Simulation summary

crystal  space group  method  result
Ba6Cl2IP3  #12  r2SCAN+rVV10  mean atoms-in-molecules (AIM) basin volume for Ba 30.0 Å³; mean atoms-in-molecules (AIM) basin volume for P 43.6 Å³; mean atoms-in-molecules (AIM) basin volume for I 51.1 Å³; mean atoms-in-molecules (AIM) basin volume for Cl 39.4 Å³
NH4CuPO4·H2O  #31  r2SCAN+U+rVV10  mean atoms-in-molecules (AIM) basin volume for N 16.7 Å³; mean atoms-in-molecules (AIM) basin volume for H 2.2 Å³; mean atoms-in-molecules (AIM) basin volume for Cu 8.9 Å³; mean atoms-in-molecules (AIM) basin volume for P 2.8 Å³; mean atoms-in-molecules (AIM) basin volume for O 14.7 Å³